{"formula": "amorphous InGaZnO4 generated with a cooling rate of 3 K/ps", "case": "O atom (neighbours Ga at 1.85 Å (which has 4 O), Ga at 1.88 Å (3 O), In at 2.37 Å (6 O), In at 2.62 Å (6 O); 3.55 Å from the defect) at an O vacancy holding one H (charge 0; as H on metal; the missing O was bonded to 3 Ga; nearest metals Ga at 1.7 Å, Ga at 1.9 Å, Ga at 2.2 Å, Ga at 3.0 Å and Zn at 3.4 Å)", "xc": "HSE06 on r2SCAN geometries", "remark": "a learned potential made the glass; this form is never the stable one in HSE06", "net s spin on the atom (in its PAW sphere) [electrons]": 0.006, "net p spin on the atom (in its PAW sphere) [electrons]": 0.057}